{"compound": "amorphous InGaZnO4 of low density (4.75 g/cm³)", "system": "O atom (bonded to 2 Ga and 1 Zn at 1.82 to 2.01 Å) (the higher in coupling of 2 such), defect-free, quenched sample 2", "method": "DFT-r2SCAN", "remark": "such values missed their lab check; a learned potential made the glass", "¹⁷O QCC (C_Q) [MHz]": 5.87, "ηQ": 0.63}